Computed values

r²SCAN with HSE06 band edges + a polaron self-interaction correction predicts that a substitutional Sc impurity at the Hf site (ScHf) in ordered Hf$_{0.5}$Zr$_{0.5}$O$_2$ (Cmmm) (dopant-favourable growth limit, (Δμ_Sc, Δμ_Hf) = (-8.01, -9.21) eV with respect to the elements) (remark: the host itself is unstable; the chemical potentials are unsure; not checked against measurements) has a formation energy (charge 0, Fermi level at VBM) of 1.67 eV.

r²SCAN with HSE06 band edges gives a substitutional Ba impurity at the Zr site (BaZr) in tetragonal ZrO$_2$ (dopant-favourable growth limit, (Δμ_Ba, Δμ_Zr) = (-5.72, -8.96) eV with respect to the elements) (remark: not checked against measurements) a formation energy (charge 0, Fermi level at VBM) of 4.84 eV, a formation energy (charge -1, Fermi level at VBM) of 7.06 eV, a formation energy (charge -2, Fermi level at VBM) of 8.28 eV and a defect formation energy at mid-gap of 2.57 eV.